compound & space group & system & functional & remark & result \\
\hline
Sr$_2$CaGa$_2$As$_4$ & #12 & biaxial ε$_∥$ = -3.6%, (001) plane & r²SCAN & - & length of lattice vector a 15.11 Å; b 3.966 Å; c lattice constant 7.615 Å; ρ$_{calc}$ 5.021 g/cm3; ⟨d$_{NN}$⟩ 2.650 Å; distance from calcium to the closest atom in its first coordination shell 2.933 Å \\
Mg$_2$Ga$_2$S$_5$ & #164 & biaxial ε$_∥$ = -2%, (0001) plane & r2SCAN+D3(BJ) & - & calculated min. direct gap 2.103 eV \\
NbIr2Co & P4/mmm & - & LDA & - & average DOS within approximately ±0.2 eV of the Fermi level 0.553 states/eV per atom; mean Fermi velocity ⟨v$_F$⟩ 4.671 10⁵ m/s \\
V$_2$PdAuNi$_8$ & #115 & - & vdW-DF-cx & - & average DOS within approximately ±0.4 eV of the Fermi level 1.015 states/eV per atom \\
PdCu$_4$Ag & #216 & - & MACE-MPA-0 (machine-learned potential) & - & longitudinal sound speed in the polycrystalline material 4.373 km/s; polycrystalline transverse sound velocity 2.258 km/s; Debye temperature from elastic constants 315.8 K \\
Ba2MnO3 & P-3m1 & - & HSE & - & c lattice constant 8.950 Å; ρ$_{calc}$ 6.086 g/cm3; ⟨d$_{NN}$⟩ 2.538 Å; distance from oxygen to the closest atom in its first coordination shell 2.398 Å; largest O–ligand distance in the first coordination shell 2.693 Å \\
Sr2CaBr6 & C2/m & +0.75% uniaxial strain along [001] & r2SCAN+D3(BJ) & - & strain energy E$_s$ 0.144 meV per atom; uniaxial stress (+ tensile, − compressive) 0.236 GPa \\
Cd$_2$SnGeP$_4$ & #40 & - & MACE-MPA-0 (machine-learned potential) & - & Voigt–Reuss–Hill shear modulus 16.40 GPa; Young's modulus (Voigt–Reuss–Hill average) 44.82 GPa; Poisson's ratio (Voigt–Reuss–Hill average) 0.366; longitudinal sound speed in the polycrystalline material 4.193 km/s; polycrystalline transverse sound velocity 1.926 km/s; Debye temperature from elastic constants 219.9 K \\
Ti$_2$Te & #12 & - & PET-OMat-S (machine-learned potential) & - & volume 20.7 Å3/atom \\
Ga$_2$TeSe & #156 & ordering with P3m1 symmetry, 33% of pairs unlike & vdW-DF-cx & doubtful: it includes the strain energy of another functional's geometry & energy measured from that of the P$\bar{6}$m2 ordering with an unlike-pair fraction of 33% 0.600 meV per atom \\
SrAuGa & #62 & - & SevenNet-l3i5 (machine-learned potential) & without LO-TO splitting & highest Γ-point phonon frequency 121 1/cm \\
L12 Pt$_3$Ag & - & -0.5% uniaxial deformation along [110] & LDA & - & mean Fermi velocity ⟨v$_F$⟩ 4.190 10⁵ m/s \\